{"compound": "GdB12", "space_group": "Fm-3m", "system": "(001) surface plane, d_slab = 11.2 Å", "method": "PBEsol", "mean distance to the nearest neighbour [Å]": 1.763, "distance between the film's outermost nuclei [Å]": 9.716, "shortest distance between two atoms [Å]": 1.649}
{"compound": "TiTaGeSi3", "space_group": "C2", "system": "(100) surface plane, d_slab = 6.3 Å", "method": "PBEsol", "mean distance to the nearest neighbour [Å]": 2.562, "distance between the film's outermost nuclei [Å]": 4.503, "shortest distance between two atoms [Å]": 2.508}